DFT results

rutile germania (space group P4₂/mnm), Tc_Ge defect, charge +1, spin 1, about C2h symmetry, nucleus: Ge with 6 O at 1.85 to 1.91 Å, 3.48 Å from the atom with the most spin, mean of 4 alike / DD-PBE0 on HSE06 geometries (remark: the ground state is unsure) / germanium-73 quadrupole coupling constant (QCC): 15.3 MHz / spin density integrated over the atom's Voronoi cell: 0.003 electrons